DFT results

## gas-phase reaction SnH3(NEtMe) → SnH2 + HNEtMe
ωB97M(2)//PBE0-D3(BJ) results
remark: not checked against measurements
enthalpy of reaction at 298 K: 68.7 kJ mol⁻¹

## gas-phase abstraction Ir(MeCp)(chd) + CH3 → Ir(cyclo[C(CH2)CHCHCHCH])(chd) + CH4, chd: 1,3-cyclohexadiene
ωB97M-V//ωB97X-D3(BJ) results
remark: this method missed its lab check on transition metals' reaction enthalpies
ΔH_rxn at 298 K: -49.5 kJ mol⁻¹
Gibbs free energy of reaction at 100 °C and 1 bar: -46.6 kJ mol⁻¹
Gibbs free energy of reaction at 200 °C and 1 bar: -45.7 kJ mol⁻¹
Gibbs free energy of reaction at 300 °C and 1 bar: -44.7 kJ mol⁻¹
Gibbs free energy of reaction at 400 °C and 1 bar: -43.7 kJ mol⁻¹

## gas-phase reaction Mo(OMe)6 + NH3 → Mo(NH2)(OMe)5 + MeOH
CCSD(T)//PBE0-D3(BJ) results
remark: not checked against measurements
enthalpy of reaction at 298 K: 44.8 kJ mol⁻¹

## the gas-phase reaction SiH4 → SiH3 + H
CCSD(T)//PBE0-D3(BJ) results
remark: not checked against measurements
enthalpy of reaction at 298 K: 383.6 kJ mol⁻¹

## bimolecular gas-phase addition step H2 + MoOCl4 → MoH(OH)Cl4
PBE0-D3(BJ)//ωB97X-D3(BJ) results
remark: not checked against measurements
ΔH_rxn at 298 K: 61.5 kJ mol⁻¹

## the gas-phase reaction TeH(vinyl) → Te + C2H4
CCSD(T)//PBE0-D3(BJ) results
remark: not checked against measurements; spin-orbit coupling is treated only roughly
enthalpy of reaction at 298 K: 69.3 kJ mol⁻¹

## gas-phase reaction Al(hfac)Cl2 → Al(CF3C(O)CHCO)Cl2 + CF3, hfac: hexafluoroacetylacetonate
ωB97M(2)//PBE0-D3(BJ) results
remark: not checked against measurements
enthalpy of reaction at 298 K: 398.8 kJ mol⁻¹

## gas-phase reaction SbH2I → SbH + HI
ωB97M(2)//PBE0-D3(BJ) results
remark: not checked against measurements
enthalpy of reaction at 298 K: 176.1 kJ mol⁻¹

## gas-phase reaction MoOCl4 + cyclo[OSiH2OSiH2OSiH2] → MoO(OSiH2OSiH2OSiH2Cl)Cl3, second reactant: a molecular model of a siloxane ring of three Si; surface modeled: silica
PBE0-D3(BJ)//ωB97X-D3(BJ) results
remark: not checked against measurements; the new group bends back onto the metal, which a surface may not allow
ΔH_rxn at 298 K: -43.3 kJ mol⁻¹

## the gas-phase ligand exchange ReF6 + Al(CH3)3 → Re(CH3)F5 + Al(CH3)2F
PW6B95-D3(BJ)//ωB97X-D3(BJ) results
remark: not checked against measurements; strong spin-orbit coupling is left out
ΔH_rxn at 298 K: -109.3 kJ mol⁻¹

## gas-phase ligand exchange Rh(C2H4)2Cp + AlCl3 → Rh(C2H4)2Cl + AlCpCl2
PBE0-D3(BJ)//ωB97X-D3(BJ) results
remark: not checked against measurements
ΔH_rxn at 298 K: 132.1 kJ mol⁻¹

## the gas-phase reaction SiH3(NC4H8) → SiH2 + pyrrolidine, NC4H8: pyrrolidino
ωB97M-V//PBE0-D3(BJ) results
remark: not checked against measurements
enthalpy of reaction at 298 K: 274.0 kJ mol⁻¹
reaction Gibbs free energy at 298 K and 1 bar: 228 kJ mol⁻¹
reaction Gibbs free energy at 500 K and 1 bar: 196 kJ mol⁻¹
reaction Gibbs free energy at 700 K and 1 bar: 165 kJ mol⁻¹

## gas-phase reaction Y(iPr-fmd)3 + H2O → Y(OH)(iPr-fmd)2 + HiPr-fmd, iPr-fmd: N,N'-diisopropylformamidinato
PBE0-D3(BJ) results
remark: not checked against measurements
enthalpy of reaction at 298 K: 42.6 kJ mol⁻¹
ΔS of reaction at T = 298 K and p = 1 bar: 89 J/(mol K)

## gas-phase reaction CH3C(CH2)NCCH2 → CH2CCH2 + CH2CNH
ωB97M(2)//PBE0-D3(BJ) results
remark: not checked against measurements
enthalpy of reaction at 298 K: 140.0 kJ mol⁻¹

## gas-phase reaction Al(N(CH3)2)2F → Al(N(CH3)2)(CH3N)F + CH3
ωB97M-V//PBE0-D3(BJ) results
remark: not checked against measurements
enthalpy of reaction at 298 K: 364.6 kJ mol⁻¹

## the gas-phase abstraction Ru(C2H5)Cp(CO)2 + OH → Ru(CH3CH)Cp(CO)2 + H2O
r2SCAN-D4//ωB97X-D3(BJ) results
remark: the same calculation in ωB97M-V missed its lab check on transition metals' reaction enthalpies
ΔH_rxn at 298 K: -96.0 kJ mol⁻¹

## the gas-phase reaction CH3NHCH2CH2N(CH3)CH3 → CH3NHCHCH2 + HN(CH3)2
rev-vdW-DF2//PBE0-D3(BJ) results
remark: not checked against measurements
enthalpy of reaction at 298 K: 39.1 kJ mol⁻¹

## gas-phase abstraction Co(tmeda)Cl2 + SiH3 → Co(tmeda)Cl + SiH3Cl, tmeda: tetramethylethylenediamine
PW6B95-D3(BJ)//ωB97X-D3(BJ) results
remark: the same calculation in ωB97M-V missed its lab check on transition metals' reaction enthalpies
ΔH_rxn at 298 K: -43.0 kJ mol⁻¹

## the gas-phase reaction SiBr(CH3)3 → Si(CH3)3 + Br
RPBE//PBE0-D3(BJ) results
remark: not checked against measurements
enthalpy of reaction at 298 K: 375.6 kJ mol⁻¹

## gas-phase reaction MoOCl4 + B(OH)(OSiH3)2 → MoO(OB(OSiH3)2)Cl3 + HCl, second reactant: a molecular model of boron's hydroxyl; surface modeled: silica
r2SCAN-D4//ωB97X-D3(BJ) results
remark: not checked against measurements
ΔH_rxn at 298 K: -5.9 kJ mol⁻¹

## gas-phase reaction between Al(CH3)3 and SiCl2 yielding the insertion product Al(SiCl2CH3)(CH3)2
CCSD(T)//ωB97X-D3(BJ) results
ΔH_rxn at 298 K: -154.6 kJ mol⁻¹

## gas-phase reaction SiH3Me + H2O → SiH3(OH) + CH4
ωB97M(2)//PBE0-D3(BJ) results
enthalpy of reaction at 298 K: -86.0 kJ mol⁻¹

## gas-phase reaction CH3Cl → CH3 + Cl
CCSD(T)//PBE0-D3(BJ) results
enthalpy of reaction at 298 K: 342.1 kJ mol⁻¹

## gas-phase reaction ZrI4 → ZrI3 + I
r2SCAN-D4//PBE0-D3(BJ) results
remark: not checked against measurements
enthalpy of reaction at 298 K: 328.4 kJ mol⁻¹